Calculated properties

GGA-PBEsol gives Ti5NbCo6 (Immm) a DOS within ~0.4 eV of EF of 0.920 states/eV per atom, a modulus of rigidity (Hill average) of 55.75 GPa, an aggregate Young's modulus Y (VRH) of 153.1 GPa, a ν_VRH of 0.373, a polycrystalline longitudinal sound velocity of 6.061 km/s and a speed of sound (shear waves, polycrystal) of 2.730 km/s.

GGA-PBEsol gives In incorporated on the Mg sublattice (In_Mg) in Ga₃AuPd₂Mg₃ (P-62m) (1 in 9) (remark: doubtful) a DOS within ~0.4 eV of EF of 0.288 states/eV per atom.

HSE gives La2AuCu4Sn3 (C222) a DOS within ~0.4 eV of EF of 0.349 states/eV per atom.

WC gives Zn incorporated on the Pt sublattice (Zn_Pt) (next to 4 Ag and 8 Pt) in AgPt₆Zr (P4/mmm) (16.7% Zn) a DOS within ~0.4 eV of EF of 0.419 states/eV per atom.

r²SCAN gives a neutral Sc-on-Ga antisite (Sc_Ga) (next to 2 Co, 7 Ga and 2 Sc) in Ga₁₀NiCoSc₂ (P4/mmm) (28-atom cell) a DOS within ~0.4 eV of EF of 0.334 states/eV per atom.

HSE12s gives a neutral Ag-on-Al antisite (Ag_Al) in AlZn₅Ag₂ (I4/mmm) (32-atom cell) a DOS within ~0.4 eV of EF of 0.232 states/eV per atom.

HSE predicts that a neutral Xe interstitial in ZrPtAl (P-62c) (36-atom cell) (remark: doubtful: the average over energy may be far from the value at the Fermi level itself, and can even change the other way) has a DOS within ~0.4 eV of EF of 0.264 states/eV per atom.

HSE gives Zn incorporated on the Al sublattice (Zn_Al) in Al₄Ni₃Co (Cmmm) (6.25% Zn) a DOS within ~0.4 eV of EF of 0.225 states/eV per atom, a spin polarisation near the Fermi level of 0.94 % and a highest spin magnetic moment among all atomic sites of 1.462 μ_B.

TM gives Ta2TiNi3Al18 (C2) a DOS within ~0.4 eV of EF of 0.369 states/eV per atom.

GGA-PBEsol predicts that Ni₄Pd₃Pt (C2/m) (remark: doubtful: it relaxed to a cell whose proportions differ from the given one's by over 8%) has a DOS within ~0.4 eV of EF of 1.506 states/eV per atom, a spin polarisation near the Fermi level of -49.94 % and a highest spin magnetic moment among all atomic sites of 0.762 μ_B.

r²SCAN gives a neutral Ti monovacancy (V_Ti) (site 3 of 4) in PdRu₃Ti₈ (P4/mmm) (48-atom cell) a DOS within ~0.4 eV of EF of 0.871 states/eV per atom.

r2SCAN+D3(BJ)-ATM gives Se incorporated on the C sublattice (Se_C) in GaMo₂C MAX phase (1 in 8) a DOS within ~0.4 eV of EF of 0.508 states/eV per atom.

r²SCAN gives a neutral Al monovacancy (V_Al) (12-fold site) in Al₈Fe₄Lu (I4/mmm) (26-atom cell) a DOS within ~0.4 eV of EF of 0.499 states/eV per atom, a spin polarisation near the Fermi level of -34.96 %, a net spin magnetic moment per cell of 14.42 μ_B and a highest spin magnetic moment among all atomic sites of 2.003 μ_B.

r²SCAN gives Ga substituting for Au in Ba5Rh2Au (Fmmm) (1 in 4) a DOS within ~0.4 eV of EF of 0.642 states/eV per atom.

r²SCAN gives Al₄PtRu (R-3m) a DOS within ~0.4 eV of EF of 0.428 states/eV per atom.

r2SCAN+D3(BJ) gives VWS₂Se₂ (P1) a DOS within ~0.4 eV of EF of 0.496 states/eV per atom.

AM05 predicts that ordered Zr₂Al₀.₅In₀.₅ (Amm2) has a DOS within ~0.4 eV of EF of 0.981 states/eV per atom.

HSE gives As substituting for Nb in D022 NbAl3 (I4/mmm) (11.1% As) a DOS within ~0.4 eV of EF of 0.148 states/eV per atom.

rev-vdW-DF2 predicts that a neutral S monovacancy (V_S) (site 6 of 7) in Mo₂Nb₂S₇Se (P3m1) (36-atom cell) has a DOS within ~0.4 eV of EF of 0.456 states/eV per atom.

GGA-PBEsol predicts that Cr substituting for Ru in ThCr2Si2-type BaRu2As2 (I4/mmm) (10% Cr) has a DOS within ~0.4 eV of EF of 0.486 states/eV per atom, a spin polarisation near the Fermi level of -11.73 %, a net spin magnetic moment per cell of 2.564 μ_B and a highest spin magnetic moment among all atomic sites of 2.328 μ_B.

HSE12s gives AuPd₄W (Pmmm) a DOS within ~0.4 eV of EF of 0.410 states/eV per atom.

GFN1-xTB (tight binding) gives TaW3SSe7 (Pm) a DOS within ~0.4 eV of EF of 0.379 states/eV per atom.

HSE03 gives a neutral Ga monovacancy (V_Ga) (5-fold site) in Ga₃ZnCa (I-4m2) (25-atom cell) a DOS within ~0.4 eV of EF of 0.279 states/eV per atom.

optPBE-vdW predicts that a neutral Ni-on-Ga antisite (Ni_Ga) in GaNi₆Ta (P4/mmm) (32-atom cell) has a DOS within ~0.4 eV of EF of 0.761 states/eV per atom, a spin polarisation near the Fermi level of -3.97 %, a net spin magnetic moment per cell of 0.384 μ_B and a highest spin magnetic moment among all atomic sites of 0.218 μ_B.

HSE predicts that Cr incorporated on the Nb sublattice (Cr_Nb) in A15 PtNb₃ (1 in 24) has a DOS within ~0.4 eV of EF of 0.736 states/eV per atom, a spin polarisation near the Fermi level of 1.78 %, a net spin magnetic moment per cell of 1.922 μ_B and a highest spin magnetic moment among all atomic sites of 3.404 μ_B.

optB88-vdW gives Ta incorporated on the vanadium sublattice (Ta_V) (6-fold site) in V₄C₃Si (P6₃/mmc) (4.17% Ta) a DOS within ~0.4 eV of EF of 0.630 states/eV per atom.

HSE predicts that a neutral Al monovacancy (V_Al) (14-fold site) in Al₈Fe₄Sc (I4/mmm) (26-atom cell) has a DOS within ~0.4 eV of EF of 0.344 states/eV per atom, a spin polarisation near the Fermi level of -19.38 %, a net spin magnetic moment per cell of 18.43 μ_B and a highest spin magnetic moment among all atomic sites of 2.643 μ_B.

r2SCAN+D3(BJ) gives HfZr3Se4Te4 (Cm) a DOS within ~0.4 eV of EF of 0.179 states/eV per atom.

r2SCAN+D3(BJ)-ATM gives a neutral W-on-Ir antisite (W_Ir) (site 1 of 3) in Ir₃Ru₃W₂ (Pm) (32-atom cell) a DOS within ~0.4 eV of EF of 0.583 states/eV per atom.

HSE predicts that Mo₅Nb₄ (P-3m1) has a DOS within ~0.4 eV of EF of 0.461 states/eV per atom.

DFT-LDA predicts that Pd₄Fe (I4/m) has a DOS within ~0.4 eV of EF of 1.167 states/eV per atom, a spin polarisation near the Fermi level of -29.51 % and a highest spin magnetic moment among all atomic sites of 3.165 μ_B.

r²SCAN gives In substituting for Ag in Mg3Ag2Ga9 (C2/m) (1 in 4) a DOS within ~0.4 eV of EF of 0.309 states/eV per atom.